Simulation summary

Task: estimate the r²SCAN result for Hg2ZnTe3 in Imm2 (+1.5% biaxial strain in the (010) plane).
Answer: volume per atom 34 Å³/atom

Q: What does WC give for MgZn₅Se₃Te₃ in P3m1?
A: The volume per atom is 27 Å³/atom.

Q: What does LDA give for SiH₄ in Cmcm?
A: The volume per atom is 7 Å³/atom.

Task: estimate the GFN1-xTB (tight binding) result for Ge₇Si₅ in C2.
Answer: volume per atom 23 Å³/atom

Q: What does LDA+U give for GeTiO₄ in Cmmm?
A: The volume per atom is 10 Å³/atom.

Task: estimate the PET-OMat-S (machine-learned potential) result for TiWO₅ (titanium tungsten oxide) in Amm2 (under biaxial strain of -1.2% in the (001) plane).
Answer: volume per atom 13 Å³/atom

Task: estimate the SevenNet-l3i5 (machine-learned potential) result for KMoS2 in P-1 (-2% uniaxial strain along [100]).
Answer: volume per atom 20 Å³/atom

Q: What does PET-OMAD-S+D3(BJ) (machine-learned potential) give for Ba₃TiO₅ (barium titanium oxide) in I4/mcm (under biaxial strain of +1% in the (110) plane)?
A: The volume per atom is 17 Å³/atom.

Task: estimate the PET-OMAD-S (machine-learned potential) result for TaPb₂CGe₂ in P3m1 (remark: doubtful: it relaxed to a cell whose proportions differ from the given one's by over 8%).
Answer: volume per atom 21 Å³/atom

Task: estimate the r²SCAN result for TiRuO₄ (titanium ruthenium oxide) in P-42₁m (under biaxial strain of -0.5% in the (100) plane).
Answer: volume per atom 10 Å³/atom

Q: What does MACE-MPA-0 (machine-learned potential) give for HgPbSTe in R3m (remark: doubtful: it relaxed to a cell whose proportions differ from the given one's by over 8%)?
A: The volume per atom is 36 Å³/atom.

Q: What does PBE+D3 give for In₂SeS in P-6m2?
A: The volume per atom is 29 Å³/atom.